Calculated properties

ωB97M-V//ωB97X-D3(BJ) gives the gas-phase abstraction SiH(CH3)3 + H → Si(CH3)3 + H2 an enthalpy change of the reaction at 298 K of -31.4 kJ/mol, a Gibbs free energy of the products relative to the reactants at 100 °C and 1 bar of -39.5 kJ/mol, a Gibbs free energy of the products relative to the reactants at 200 °C and 1 bar of -41.7 kJ/mol, a Gibbs free energy of the products relative to the reactants at 300 °C and 1 bar of -43.8 kJ/mol and a Gibbs free energy of the products relative to the reactants at 400 °C and 1 bar of -45.9 kJ/mol.

PW6B95-D3(BJ)//ωB97X-D3(BJ) gives the gas-phase reaction Hf(CH3O)3Cp + cyclo[CH2SiH2CH2SiH2] → Hf(CH2SiH2CH2SiH2OCH3)(CH3O)2Cp (second reactant: a molecular model of a carbosilane ring of two Si; surface modeled: a low-k organosilicate) (remark: not checked against measurements; the new group bends back onto the metal, which a surface may not allow; the bond is only partly broken in the product) an enthalpy change of the reaction at 298 K of -63.5 kJ/mol.

CCSD(T)//PBE0-D3(BJ) predicts that the gas-phase reaction SeEt2 → SeHEt + C2H4 (remark: not checked against measurements) has a reaction enthalpy ΔHr at T = 298 K of 91.6 kJ/mol.

CCSD(T)//PBE0-D3(BJ) gives the gas-phase reaction BMe2(NEt2) → BHMe2 + EtN=CHMe (remark: not checked against measurements) a reaction enthalpy ΔHr at T = 298 K of 209.4 kJ/mol.

ωB97M(2)//PBE0-D3(BJ) predicts that the gas-phase reaction HfI4 + H2O → HfI3(OH) + HI (remark: not checked against measurements) has a reaction enthalpy ΔHr at T = 298 K of 2.7 kJ/mol.

r2SCAN-D4//PBE0-D3(BJ) gives the gas-phase reaction Hacac → CH3C(O)CHC(CH2)OH + H (Hacac: acetylacetone (enol)) (remark: not checked against measurements) a reaction enthalpy ΔrH at T = 298 K of 362.7 kJ/mol.

ωB97M-V//ωB97X-D3(BJ) predicts that the gas-phase ligand exchange MoCl4 + AlI3 → MoCl3I + AlClI2 (remark: not checked against measurements) has an enthalpy change of the reaction at 298 K of -16.1 kJ/mol, a Gibbs free energy of the products relative to the reactants at 100 °C and 1 bar of -23.4 kJ/mol, a Gibbs free energy of the products relative to the reactants at 200 °C and 1 bar of -25.3 kJ/mol, a Gibbs free energy of the products relative to the reactants at 300 °C and 1 bar of -27.3 kJ/mol and a Gibbs free energy of the products relative to the reactants at 400 °C and 1 bar of -29.3 kJ/mol.

PBE0-D3(BJ) predicts that the gas-phase reaction AlMe2(OiPr) + HF → AlMeF(OiPr) + CH4 has a reaction enthalpy ΔHr at T = 298 K of -182.0 kJ/mol and a reaction entropy ΔSr (298 K, 1 bar) of -17 J/(mol K).

r2SCAN-D4//ωB97X-D3(BJ) predicts that the exchange reaction MoOF4(g) + AlH3(g) → MoH(O)F3(g) + AlH2F(g) (remark: not checked against measurements) has an enthalpy change of the reaction at 298 K of -60.2 kJ/mol.

ωB97M(2)//PBE0-D3(BJ) gives the gas-phase reaction In(OEt) → InH + MeCHO (remark: not checked against measurements) a reaction enthalpy ΔHr at T = 298 K of 165.3 kJ/mol.

PBE0-D3(BJ) predicts that the gas-phase reaction Nb((CH3)3CN)(N(CH3)2)3 → NbH((CH3)3CN)(N(CH3)2)2 + CH3NCH2 (remark: not checked against measurements) has a reaction enthalpy ΔrH at T = 298 K of 188.2 kJ/mol and a reaction entropy ΔS at T = 298 K and p = 1 bar of 176 J/(mol K).

PBE0-D3(BJ)//ωB97X-D3(BJ) predicts that the gas-phase abstraction Mo(N(CH3)2)4 + H → Mo(CH3NCH2)(N(CH3)2)3 + H2 (remark: the same calculation in ωB97M-V missed its lab check on transition metals' reaction enthalpies) has an enthalpy change of the reaction at 298 K of -133.9 kJ/mol.

PBE0-D3(BJ) gives the gas-phase reaction Mo(EtCp)(CO)2(NO) + H2 → MoH(CO)2(NO) + EtCpH (remark: not checked against measurements) a reaction enthalpy ΔHr at T = 298 K of 306.1 kJ/mol and a reaction entropy ΔSr (298 K, 1 bar) of 78 J/(mol K).

ωB97M(2)//PBE0-D3(BJ) predicts that the gas-phase reaction CH3CH2CH2CH2CH3 → CH3CH2CH2 + C2H5 has a reaction enthalpy ΔrH at T = 298 K of 374.9 kJ/mol.

ωB97M(2)//PBE0-D3(BJ) predicts that the gas-phase reaction SiI4 + H2S → SiI3(SH) + HI (remark: not checked against measurements) has a reaction enthalpy ΔHr at T = 298 K of 19.6 kJ/mol.

ωB97M-V//ωB97X-D3(BJ) gives the gas-phase reaction MoOCl4 + SiH3OH → MoO(OSiH3)Cl3 + HCl (second reactant: a molecular model of a lone silanol, in its smallest model; surface modeled: silica) (remark: not checked against measurements) an enthalpy change of the reaction at 298 K of -26.5 kJ/mol, a Gibbs free energy of the products relative to the reactants at 100 °C and 1 bar of -22.5 kJ/mol, a Gibbs free energy of the products relative to the reactants at 200 °C and 1 bar of -20.8 kJ/mol, a Gibbs free energy of the products relative to the reactants at 300 °C and 1 bar of -19.2 kJ/mol and a Gibbs free energy of the products relative to the reactants at 400 °C and 1 bar of -17.4 kJ/mol.